(10$\bar{1}$3)-oriented BaYAu$_{2}$Ge$_{2}$ surface [P$\bar{6}$m2, No. 187]
functional: DFT (PBE)
surface energy: 0.7 J/m2

NiCuAl2 [Fm-3m]
functional: DFT (PBE)
volume: 13 Å³/atom

Rh3Sb2Te6 [R-3], (10-11) surface
functional: learned potential, on a structure that it relaxed and DFT didn't
adsorption energy of H by a learned potential, which relaxed the structure: -0.11 eV
adsorption energy of S by a learned potential, which relaxed the structure: 0.20 eV
adsorption energy of H less that of S by a learned potential, which relaxed the structure: -0.31 eV

KBaVO$_{4}$ [Pnma, No. 62], oxygen interstitial
functional: r2SCAN meta-GGA
binding energy of one added O atom: -0.85 eV
volume that one added O atom takes up: 12.2 Å³
change of the cell's net moment with one O atom added: 0.00 μB